Calculated properties

According to HSE06, BiScTe3 (space group R3m) has a volume of 33.0 Å³ per atom.